Simulation summary

Compound & Symmetry & System & Method & Remark & Result \\
\hline
amorphous In-Ga-Zn oxide (In:Ga:Zn = 1:4:1) & - & In atom (neighbours O at 2.05, 2.06, 2.06, 2.27 and 2.57 Å; H at 2.20 Å; nearest metal Ga at 3.18 Å; 2.2 Å from the defect) at an O vacancy holding one H (charge 0; as H on metal; the missing O was bonded to 1 In and 2 Ga; nearest metals Ga at 1.7 Å, Ga at 1.9 Å, In at 2.4 Å, Ga at 3.4 Å and Zn at 3.5 Å) & HSE06 on r2SCAN geometries & not checked against measurements; a learned potential made the glass; it may ionize in a larger cell; this method's Ga and In couplings were 30 to 70% too small in two measured radicals; the isotropic part lacks core polarization; this form is never the stable one in HSE06 & ¹¹⁵In Fermi contact hyperfine coupling 267 MHz; smallest-magnitude principal value of the ¹¹⁵In hyperfine tensor 255 MHz; intermediate-magnitude principal value of the ¹¹⁵In hyperfine tensor 255 MHz; ¹¹⁵In HFCC (largest-magnitude principal component) 291 MHz \\
TaF5 adsorbed on Si-terminated TaSi2(10-12) precovered with 17.7 Ta per nm² & - & 1.53 nm² cell & rev-vdW-DF2 & an adsorbed state may be short-lived; the layer has a lower arrangement that the search missed & net atoms-in-molecules (AIM) charge of the adsorbate -1.77 e; change in work function due to adsorption 0.25 eV; highest harmonic wavenumber of the adsorbate 609 cm^-1 \\
α-cristobalite SiO2(101) with 4.9 single silanols per nm² & - & reaction O-Fe(C5H5)* + N2H4 → O-Fe(NHNH2)* + CpH (co-reactant's ligand exchange; following O-H* + FeCp2 → O-Fe(C5H5)* + CpH; the grafted Fe is bonded to one O and one OH of the surface), 1.63 nm² cell & transition-state theory on ωB97M-V//r2SCAN+rVV10 & r2SCAN+rVV10 missed its lab check on barriers; a lower path may exist; the products lie above the transition state & decadic logarithm of the rate per available site in 1/s, from the gas phase over the barrier, at 1 Torr and 200 °C -6.0; decadic logarithm of the rate per available site in 1/s, from the gas phase over the barrier, at 1 Torr and 300 °C -4.8; decadic logarithm of the rate per available site in 1/s, from the gas phase over the barrier, at 1 Torr and 400 °C -3.9; log10 k$_{ads}$→TS (k in s⁻¹) at 100 °C -8.8; log10 k$_{ads}$→TS (k in s⁻¹) at 200 °C -4.3; log10 k$_{ads}$→TS (k in s⁻¹) at 300 °C -1.4 \\
HfO2 & Pca21 & Ti on Hf's site next to Y on Hf's site, charge 0, spin 1/2, about C1 symmetry, nucleus: O with 3 Hf at 2.05 to 2.15 Å, 2.71 Å from the atom with the most spin & r2SCAN on HSE06 geometries & a lower, rearranged state exists; the electron may be partly the host's own; in a test radical the isotropic part was over 25% off the all-electron value & ¹⁷O isotropic hyperfine coupling constant -8.22 MHz; anisotropic part b of the ¹⁷O hyperfine interaction (A∥ = a$_{iso}$ + 2b) -7.95 MHz \\
elementary step Ir(acac)(CO)$_{2}$(ads) → Ir(acac)(CO)(ads) + CO(ads) on NH-precovered Ir(211) (7.7 NH/nm²) & - & 1.82 nm² cell, acac: acetylacetonate & harmonic transition-state theory on RPBE//rev-vdW-DF2 & it may split as it lands; the barrier may be far too high, as the path may not begin at the reactant's lowest pose; the surface itself rearranges; the layer rearranges into a higher form than its reference, and a lower one may exist; may be too fast, as any rise to the separated fragments isn't counted; the reactant is unbound in this method, so this means little & log10(k$_{f}$/s⁻¹) at 200 °C 5.7; log10(k$_{f}$/s⁻¹) at 300 °C 6.9; log10(k$_{f}$/s⁻¹) at 400 °C 7.8 \\
threefold-coordinated Ga atom with one dangling bond and three As neighbours, near the interface between HfO$_{2}$ and GaAs(110) & - & 1.0 Å into the GaAs from interface 1, the upper (110) face of GaAs against HfO2, total charge +1, reaction: Ga-H + H in a bond of the channel → bare Ga + H2 & DFT-r2SCAN & one path at one site in one model; the bonds that change differ from those named; not checked against measurements & forward barrier height 0.49 eV; activation energy for the reverse reaction, E$_{a}$,r 0.70 eV; reaction energy -0.20 eV \\
cubic boron nitride & F$\bar{4}$3m, No. 216 & H interstitial at the perfect screw dislocation, Burgers vector 1/2⟨110⟩, line along ⟨110⟩, lowest core structure found, one defect per 10.2 Å of line & HSE06 on r2SCAN geometries & not checked against measurements & lowest-formation-energy charge state in the dislocation core, E$_{F}$ at midgap 1 e; most stable charge state in the bulk with the Fermi level at mid-gap 1 e; (+1/0) transition level above the bulk valence band maximum for the defect at the dislocation core 2.96 eV; (0/-1) transition level above the bulk valence band maximum for the defect at the dislocation core 3.37 eV; (+1/0) transition level above the bulk valence band maximum for the defect in bulk material 3.92 eV; (0/-1) transition level above the bulk valence band maximum for the defect in bulk material 3.99 eV \\
aqueous conversion of [Ge(C2H4O2)(OH)(H2O)]⁺ (distorted trigonal pyramidal, singlet, ligand bound by 1 carboxyl O, protonated at carboxyl O) to [Ge(C2H4O2)(OH)(H2O)2]⁺ (seesaw, singlet, ligand bound by 1 carboxyl O, protonated at carboxyl O) & - & balanced by liquid water; ligand, in any protonation state: acetate & PBE0-D3(BJ)/SMD//B3LYP-D4 with no outer waters & not checked against measurements & standard Gibbs free energy change at 25 °C 13.1 kJ mol⁻¹ \\
clean NiSi(010) surface (indexed in Pnma with b as the shortest axis) & - & surface Si atom (bonded to 4 Ni and Si, and to N of the adsorbate; 0.1 Å above the adsorbate-free surface's top heavy atom; one of 2 alike) beside intact adsorbed Hf(NEtMe)4, coverage 0.44 per nm² & PBEsol ΔSCF on r2SCAN+rVV10 geometries & its lab check passed, but had no case like this; the thin slab distorts; the surface is metastable, as it has a lower form & Si 2p3/2 BE (vs. E$_{F}$, one-point calibration to experiment) 99.91 eV; Si 2p3/2 CLS relative to the substrate component 0.15 eV \\
sapphire (aluminum oxide) & - & C–Hf complex (C$_{Al}$–Hf$_{Al}$), charge +1, spin 1/2, about C3 symmetry, nucleus: C with 3 O at 1.39 Å, part of the defect and with the most spin & DD-PBE0 on HSE06 geometries & this charge is never the stable one & A$_{iso}$(¹³C) 513 MHz; anisotropic ¹³C HFC A$_{aniso}$ (A∥ = A$_{iso}$ + 2A_aniso) 78.0 MHz; atomic spin population (Voronoi partitioning) 0.692 electrons \\
clean hexagonal La$_{2}$O$_{3}$(0001) & - & band of the antisymmetric La-O stretch of O bonded to three La and Mo (mixed with the La-O stretch of O bonded to La and Mo; 2 modes per cell) at the reacting site after the step MoO2Cl2 → MoO2Cl* + Cl*, 1.2 nm² cell & rev-vdW-DF2 & such values missed their lab check in r2SCAN+rVV10; the product may have lower forms; less sure, as it couples to atoms that were held & mean harmonic wavenumber weighted by IR intensity 479 cm^-1 \\
clean β-Si$_{3}$N$_{4}$(10$\bar{1}$0) slab & - & C atom (bonded to 2 H, C and Zn; C-C 1.52 Å, C-Zn 2.07 Å) of intact adsorbed ZnEt2, coverage 0.76 per nm² & r2SCAN+rVV10 & at best metastable, as a reacted form is lower & smallest bonded C–H distance 1.10 Å; C-H bond length (max) 1.26 Å; Δz above the uppermost heavy atom of the adsorbate-free surface 2.5 Å \\
amorphous InGaZnO4 of low density (5.24 g/cm³) & - & O atom (neighbours Ga at 1.75 Å (which has 3 O), Ga at 1.90 Å (4 O), Zn at 1.96 Å (4 O); 2.95 Å from the defect) at an O vacancy (charge +2; the missing O was bonded to 2 In and 1 Ga; nearest metals In at 2.4 Å, Ga at 2.5 Å, In at 2.6 Å, Ga at 3.2 Å and In at 3.4 Å), 1 eV broadening, energy scale calibrated to ZnO's measured peak & LAK with a full core hole on r2SCAN geometries & such values missed their lab check; a learned potential made the glass & O K-edge absorption onset at a cross section of 0.25 Mb 531.05 eV; centroid energy of the O K-edge absorption spectrum between 528 and 548 eV 538.60 eV; position of the 1st of 3 absorption peaks at the O K edge 531.6 eV; E$_{peak}$ (O K-edge XAS, 2nd of 3 peaks) 533.1 eV; photon energy at the 3rd of 3 O K-edge absorption maxima 537.4 eV \\
gaseous Te2 & - & name: ditellurium & binary-encounter-Bethe (BEB) theory on Hartree-Fock orbitals with an ωB97M-V threshold & not checked against measurements; its ionization threshold is unsure & k$_{iz}$ (Maxwellian, T$_{e}$ = 2 eV) 1.3e-15 m³/s; k$_{iz}$ (Maxwellian, T$_{e}$ = 3 eV) 7.2e-15 m³/s \\
polar orthorhombic ZrO$_{2}$ (space group Pca2₁) & - & (101) film at +1% biaxial strain, lowest unconstrained path found for polarization reversal in 32 formula units & DFT (LDA) & not checked against measurements; its saddle is one of uniform reversal & ferroelectric switching barrier 34.2 meV per formula unit \\
2×1-reconstructed Si(100) surface with each dimer atom capped by a single hydrogen atom & - & reaction Si-H* + Ti(NMe2)4 → Si-NMe2* + TiH(NMe2)3 (ligand's swap with surface hydrogen), 1.18 nm² cell & rev-vdW-DF2//r2SCAN+rVV10 & not checked against measurements & activation energy E$_{a}$ measured from the adsorbed state 0.90 eV; ΔE‡ relative to separated reactants 0.24 eV; reverse barrier height measured from the adsorbed product state 0.38 eV; largest energy rise from any state to any later state along the reaction coordinate, including product desorption 1.10 eV \\
perovskite cell of 8 SrZrO$_{3}$ units with 2 of its zirconium atoms replaced by tin & - & one quasi-random cell, stress-free, space group P21/m & DFT-PBEsol & not checked against measurements & wavenumber of the lowest-lying optic mode at the Brillouin-zone centre (40-atom cell, no LO–TO splitting) 69 cm^-1; frequency of the highest zone-center optical mode (40 atoms per cell, no LO/TO splitting) 774 cm^-1 \\
near-interface V_O–H defect in the m-HfO$_{2}$(001)/a-SiO$_{2}$ stack & - & 0.7 Å into the monoclinic HfO2 from interface 1 & DFT-HSE06 & one site in one model; the defect moves or rebonds away from this site; the passivant doesn't stay bonded at the defect; includes a wider rearrangement of the stack; its depth differs with its charge; not checked against measurements & passivation reaction energy (negative if exothermic) exchanging atoms with H2 molecules (Fermi level at mid-gap of monoclinic HfO2) -0.29 eV \\
In2O3 (Ia-3) with Br on 2.08% of the O sites (9.5×10²⁰ cm⁻³) & - & periodic array of neutral dopants, at the undoped r2SCAN lattice, no spin-orbit coupling & HSE06 on r2SCAN geometries & not checked against measurements & E$_{F}$ − E$_{C}$ 1.219 eV \\
exchange reaction SiH(OCH$_{3}$)$_{3}$(g) + SiH$_{4}$(g) → SiH$_{2}$(OCH$_{3}$)$_{2}$(g) + SiH$_{3}$OCH$_{3}$(g) & - & - & r2SCAN-D4//ωB97X-D3(BJ) & not checked against measurements; part of the path wasn't followed, so the barrier may be higher & relative enthalpy ΔH of the singlet TS at 298 K (separated reactants as zero) 95.7 kJ mol⁻¹ \\
4H-silicon carbide & - & Ge–Mg complex (Ge$_{Si}$–Mg$_{Si}$), on the hexagonal site of Si and the quasi-cubic site of Si, net spin 2 μB at charge 0 and 1 μB at charge -1 & DFT-HSE06 & the pair isn't bound at some charges; such values missed their lab check & FWHM at 0 K of the luminescence from electron capture by a centre of charge 0 0.34 eV \\
Al(Me-amd)(CH3)2 adsorbed on Al/Cu-terminated η2-CuAl(001) (axes b < c < a) & - & Me-amd: N,N'-dimethylacetamidinate & RPBE//rev-vdW-DF2 & the same calculation in rev-vdW-DF2 missed its lab check & adsorbate binding energy (negative = attractive) -0.10 eV; energy of formation from Al(s), CH$_{4}$(g), NH$_{3}$(g) and H$_{2}$(g) 5.54 eV \\
W on Ga's site with added F near the interface of amorphous Al2O3 on amorphous InGaZnO4 & - & 6.7 Å into the amorphous InGaZnO4 from interface 1 & DFT-r2SCAN & one site in one model; includes a wider rearrangement of the stack; not checked against measurements & binding energy versus interstitial F 6.3 Å into amorphous InGaZnO$_{4}$, positive if bound, p-type limit with E$_{F}$ at the a-InGaZnO$_{4}$ VBM 0.49 eV \\
gaseous Ni(NMe2) & - & name: (dimethylamido)nickel & G0W0@ωB97X-D3(BJ)//ωB97X-D3(BJ) & not checked against measurements & ionisation energy of occupied level 13, counted from the highest, degenerate levels grouped 14.5 eV; ionisation energy of occupied level 14, counted from the highest, degenerate levels grouped 14.8 eV; ionisation energy of occupied level 15, counted from the highest, degenerate levels grouped 14.9 eV; ionisation energy of occupied level 16, counted from the highest, degenerate levels grouped 15.3 eV; ionisation energy of occupied level 17, counted from the highest, degenerate levels grouped 19.4 eV; ionisation energy of occupied level 18, counted from the highest, degenerate levels grouped 22.3 eV \\
clean TiO$_{2}$ anatase (101) & - & ordered monolayer of the carboxylic acid C7HF5O2 (R-COOH → RCOO* + H*, R = pentafluorophenyl, H* on a surface anion), 3.45 molecules per nm², 2 per cell & rev-vdW-DF2 & - & mean molecule–substrate bond count 1.5 per molecule; mean molecule–substrate oxygen–titanium bond distance 2.05 Å \\
ordered Hf$_{0.5}$Zr$_{0.5}$O$_{2}$ & Pc, No. 7 & Al–W complex (Al$_{Zr}$–W$_{Hf}$), polar orthorhombic phase, Hf and Zr in alternate (001) planes, charge -1, spin 1, about C1 symmetry, nucleus: W with 7 O at 2.02 to 2.27 Å, part of the defect and with the most spin & DD-PBE0 on HSE06 geometries & transition-metal guests' couplings missed their lab check; much of the isotropic part may be the PAW potential's error; the PAW potential made test molecules' isotropic parts too large; the orbital term is left out, and may be large; the isotropic part lacks core polarization & isotropic component of the ¹⁸³W hyperfine interaction -197 MHz \\
cubic ScAl & Pm$\bar{3}$m, No. 221 & vacancy-mediated migration of Y, starting from Y on Al's site and a vacancy of Al, whose lowest pair has Y moved to Sc's site & RPBE on r2SCAN geometries & not checked against measurements; the host rearranges differently round the pair and the lone vacancy & E$_{b}$(solute–vacancy), with E$_{b}$ > 0 for attraction 0.60 eV \\
amorphous indium gallium zinc oxide with an atomic ratio of In:Ga:Zn = 2:3:1 & - & O atom (neighbours Zn at 1.96 Å (which has 4 O), In at 2.11 Å (5 O), In at 2.23 Å (6 O), In at 2.46 Å (5 O); 2.14 Å from the defect) at an O vacancy (charge +2; the missing O was bonded to 2 In and 1 Ga; nearest metals In at 1.7 Å, Ga at 2.1 Å, In at 2.5 Å, Ga at 2.8 Å and Zn at 3.0 Å) & DFT-r2SCAN & such values missed their lab check; a learned potential made the glass; includes a lasting rearrangement of the glass; the sign means little, as η is near 1 & ¹⁷O quadrupolar coupling constant C_Q -1.46 MHz; asymmetry parameter η of the electric field gradient tensor 0.81 \\
a-In-Ga-O (cation ratio In:Ga = 3:1) & - & O atom (bonded to 1 In and 2 Ga; 2.55 Å from the defect) at an O vacancy holding one H (charge +1; as H on metal; the missing O was bonded to 2 In and 2 Ga; nearest metals Ga at 1.9 Å, In at 2.3 Å, Ga at 2.4 Å, In at 2.5 Å and Ga at 3.4 Å) & LAK on r2SCAN geometries & such values missed their lab check; a learned potential made the glass; the structure isn't a minimum in HSE06; includes a lasting rearrangement of the glass; the sign means little, as η is near 1 & ¹⁷O quadrupolar coupling constant C_Q -4.81 MHz \\
reaction Ru(Me-amd)2(CO)2* → Ru(CH3NC(CH3)NCH2)(Me-amd)(CO)2* + H* on Ru(0001) precovered with 5.0 H per nm² & - & 1.59 nm² cell, Me-amd: N,N'-dimethylacetamidinate & harmonic transition-state theory on RPBE//rev-vdW-DF2 & the search may have missed a lower arrangement of the layer; may be too fast, as any rise to the separated fragments isn't counted & log10(k$_{f}$/s⁻¹) at 200 °C 9.2; log10(k$_{f}$/s⁻¹) at 300 °C 9.9; log10(k$_{f}$/s⁻¹) at 400 °C 10.4; decadic logarithm of the reactive sticking coefficient at 300 °C in the absence of blocking by the layer -10.7 \\
gallium nitride & - & S–vacancy complex (S$_{N}$–Va$_{N}$), charge +1, spin 1/2, about C1 symmetry, nucleus: Ga with 2 N at 1.95 Å, 1 S at 2.34 Å and 1 Ga at 2.62 Å, 3.16 Å from the atom with the most spin & DD-PBE0 on HSE06 geometries & the isotropic part lacks core polarization & ⁶⁹Ga isotropic hyperfine coupling 927 MHz; anisotropic part (A∥ − a$_{iso}$)/2 of the ⁶⁹Ga hyperfine interaction 39.0 MHz \\
Gd in place of Ga at the 180° domain wall on (21-30) in wurtzite GaN & - & an IDB* with a kink every 2½ cells, whose step moves those kinks, charge 0, one defect per 87 Å² of wall & r2SCAN+rVV10 & not checked against measurements & defect–wall interaction energy, with attraction counted as positive 0.141 eV; magnitude of the energy change of the defect from one domain to the other 0.000 eV \\